Calculations on Pd6Sb2P (P-62m, no. 189) with PET-MAD-S 1.6 (machine-learned potential) yield a bulk modulus of 130 GPa.